First-principles data

compound & space group & case & theory & remark & electron band mass [m_0] \\
\hline
YLuO3 & R32 & - & SCAN & - & 0.44 \\
MgGeAs2 & I-42d & - & r2SCAN & - & 0.10 \\
TaNbO₅ (tantalum niobium oxide) & Pm & uniaxial strain ε = +3% along [001] & PBE & doubtful & 0.82 \\
MgZn₂S₃ (magnesium zinc sulfide) & P3m1 & - & mBJ & - & 0.30 \\
MgAl₂SnO₆ (magnesium aluminum tin oxide) & R32 & at 8 GPa & r2SCAN & - & 0.38 \\
cotunnite (lead(II) chloride) & - & under biaxial strain of +2.25% in the (010) plane & r2SCAN & doubtful & 0.91 \\
TiSiO₄ (titanium orthosilicate) & P2 & - & PBEsol & doubtful & 5.18 \\
SnSiO₄ & P2 & at 3 GPa & r2SCAN & - & 0.38 \\
mullite-type Bi₂Al₄O₉ & - & - & PBEsol & - & 0.56 \\
MgZn₅S₆ (magnesium zinc sulfide) & P3m1 & - & PBE & - & 0.19 \\
GaAl₃P₃As & R3m & uniaxial strain ε = -1.2% along [0001] & LDA & - & 0.34 \\
Mg₃H₄O₅ & P-3m1 & uniaxial strain ε = +1% along [1-100] & rev-vdW-DF2 & - & 0.43 \\
CdAl₂O₄ (cadmium aluminate) & R3m & - & PBEsol & - & 0.31 \\
marcasite FeS2 & Pnnm & +1% biaxial strain in the (001) plane & PBE & - & 1.48 \\
ScInGaN3 & P3m1 & -1.6% biaxial strain in the (10-10) plane & WC & doubtful & 0.39 \\
CsRbGe₂Cl₆ & Pm & - & PBE & doubtful & 0.87 \\
SiGe₅N₈ & I-4 & under biaxial strain of +0.75% in the (001) plane & PBE & - & 0.24 \\
CsY₂CAs & P4mm & - & PBE & doubtful & 0.70 \\
Sc₂InAl₂N₅ (scandium indium aluminum nitride) & R-3m & - & PBEsol & - & 0.40 \\
WMoSSe3 & P3m1 & +1.5% biaxial strain in the (0001) plane & GFN1-xTB (tight binding) & - & 0.93 \\
chalcopyrite-type LiPN₂ & - & under biaxial strain of -1.5% in the (001) plane & PBE & - & 0.44 \\
Ta₂O₅ (tantala) & Cmmm & uniaxial strain ε = +3% along [100] & PBEsol & doubtful & 0.39 \\
InGaS₂ (indium gallium sulfide) & P-6m2 & -2.25% [1-100] uniaxial strain, lateral dimensions fixed & vdW-DF-cx & - & 0.17 \\
Mo₄Se₇Te & Cm & - & r2SCAN+D3(BJ) & doubtful & 0.58 \\
HfSi₂N₄ & P2₁/m & - & PBEsol & doubtful & 0.95 \\
ZrSiC₂ & R3m & - & LDA (VWN) & - & 0.49 \\
Li₈PbO₆ (octalithium plumbate) & R-3 & uniaxial strain ε = +0.8% along [0001] & PBE & - & 0.68 \\
InPO₄ (indium(III) phosphate) & Pnma & - & PBEsol & - & 0.39 \\
ScGaO₃ (scandium gallium oxide) & R32 & lattice parameters set to ScAlO₃ values & PBEsol & - & 0.50 \\
SnSi₃O₈ & C2/m & under biaxial strain of -3% in the (010) plane & r2SCAN & - & 0.42 \\
PbHgSSe & P3m1 & - & LDA & - & 0.13 \\
RbTlBi₂O₄ (rubidium thallium bismuth oxide) & C2 & uniaxial strain ε = -2% along [100] & PBE & doubtful: the k-points may have missed a band edge, or a crossing of bands & 0.64 \\